B2 ScIr in Pm-3m was studied in DFT (LDA), where its net magnetic moment equals 0.0 μB/atom.